the gas-phase reaction Zn(SiMe3)2 → Zn(SiMe3) + SiMe3
functional: PBE0-D3(BJ)
length of the Zn-Si bond to the dissociating ligand before dissociation: 2.398 Å
total Mayer-Wiberg bond order to the leaving ligand: 0.54
relaxed force constant of the cleaved bond, before cleavage: 119 N/m
Q_Bader(L), L = leaving ligand, reactant geometry: -0.11 e
vertical electronic dissociation energy (unrelaxed fragments): 260 kJ mol⁻¹